r2SCAN predicts that intermetallic Nb$_4$RuIr$_3$ in Pmmm has an electron occupation of the 4d subshell per niobium atom of 4.1, a Nb 4d-band center vs. E$_F$ (occupied states) of -2.70 eV, an electron occupation of the 4d subshell per ruthenium atom of 7.3, a Ru 4d-band center vs. E$_F$ (occupied states) of -2.47 eV, an electron occupation of the 5d subshell per iridium atom of 7.9 and an Ir 5d-band center vs. E$_F$ (occupied states) of -3.25 eV. r2SCAN+U predicts that Ba$_3$U$_4$O$_{12}$ (barium uranium oxide) in C2/m has a first-neighbor distance r(U–O) of 2.14 angstrom and a first-neighbor distance r(Ba–O) of 2.79 angstrom. HSE06 predicts that Mn3(AsO4)2 in P21/c has a calculated bandgap of 3.20 eV. r2SCAN gives Zr$_4$CS$_5$ in C2/m a R(450 nm) of 36 %, a R(550 nm) of 38 %, a R(633 nm) of 42 % and a R(650 nm) of 42 %. r2SCAN predicts that intermetallic La$_2$IrZn$_2$ in C2/m has a mean Bader atomic volume of lanthanum of 24.5 Å^3, a mean Bader atomic volume of iridium of 26.5 Å^3 and a mean Bader atomic volume of zinc of 21.7 Å^3. r2SCAN+rVV10 gives Rb2SiBr6 in Fm-3m a volume of 30.3 A^3/atom. r2SCAN+U+rVV10 predicts that Rb$_2$TlMn$_2$Cl$_7$ (rubidium thallium manganese chloride) in I4/mmm has a Bader partial charge averaged over Rb sites of 0.87 e, a Bader partial charge averaged over Tl sites of 0.80 e, a Bader partial charge averaged over Mn sites of 1.46 e and a Bader partial charge averaged over Cl sites of -0.78 e. r2SCAN predicts that intermetallic Yb$_2$Au$_3$Sn$_2$ in R-3m has a R(450 nm) of 57 %, a R(550 nm) of 62 %, a R(633 nm) of 58 % and a R(650 nm) of 57 %. r2SCAN gives intermetallic Mn$_3$FeRh$_4$ in Pmmm a density of states at the Fermi energy of 0.40 per eV per atom. r2SCAN+rVV10 shifted to the HSE06 gap gives C$_6$H$_4$N$_4$O$_2$Zn in P2$_1$2$_1$2$_1$ a long-wavelength refractive index of 1.79, a high-frequency relative permittivity of 3.20, an optical constant n at 589 nm of 1.83, a Δn (long-wavelength limit) of 0.391, a birefringence at 589 nm of 0.432 and an Abbe coefficient of 25. r2SCAN+rVV10 predicts that SrCa3Ni in Pmn21 has a CIE 1976 lightness of 85, a CIELAB red-green coordinate a* of 0.00, a color parameter b* of 5 and a C*$_{ab}$ of 5. r2SCAN predicts that Sc12Co6Ag in Im-3 has a magnetization M of 0.06 μB/atom. r2SCAN predicts that CaAu$_4$Sb (calcium gold antimonide) in F-43m has a Bader partial charge averaged over Ca sites of 1.48 e, a Bader partial charge averaged over Au sites of -0.36 e and a Bader partial charge averaged over Sb sites of -0.04 e. r2SCAN gives intermetallic Ta$_3$WRu$_2$ in Imma a density of states at the Fermi energy of 0.55 per eV per atom. HSE06 gives C$_{24}$H$_{20}$Br$_2$O$_6$ in P-1 a calculated bandgap of 2.58 eV. r2SCAN predicts that TlCeNbO$_5$ (thallium cerium niobium oxide) in C2/c has a hole effective mass m$_h$* at 4° from the (100) normal of 2.0 m_0, a m$_h$* along b of 2.5 m_0 and a m* of holes at 4° from the c-axis of 5.5 m_0. r2SCAN+rVV10 predicts that CsLiNpCl6 in P-31c has a magnetization M of 0.33 μB/atom. r2SCAN predicts that intermetallic CoPdCu in P4/nmm has an asymmetry parameter η of the Cu EFG tensor of 0.00, a Cu quadrupolar coupling constant C$_Q$ (absolute value) of 2.58 MHz and a max. NQR freq. (Cu) of 1.29 MHz. r2SCAN predicts that CeS$_2$H$_2$Cl in P2$_1$/m has an EFG tensor eigenvalue V$_{zz}$ for Cl of -3.74 ×10²¹ V/m², an asymmetry parameter η of the Cl EFG tensor of 0.58, a Cl quadrupolar coupling constant C$_Q$ (absolute value) of 7.39 MHz and a max. NQR freq. (Cl) of 3.90 MHz. r2SCAN predicts that LaCuSiN in P4/nmm has a density of states at the Fermi energy of 0.23 per eV per atom. r2SCAN predicts that Ti$_3$Te$_4$ (titanium telluride) in P6$_3$/m has a ⟨μ$_{spin}$(Ti)⟩ including induced moments of 0.79 μ_B. r2SCAN+rVV10 predicts that La$_4$YP$_5$ (lanthanum yttrium phosphide) in I4/m has a real relative permittivity (n² − k²) at 633 nm of 8.3 and an imaginary permittivity ε″ at 633 nm of 8.4. r2SCAN predicts that Fe3Pd6Au in P21/m has a volume of 14.7 A^3/atom. GW (G0W0 from r2SCAN) gives Ba$_3$Sc$_2$O$_6$ (barium scandium oxide) in I4/mmm a calculated bandgap of 3.80 eV.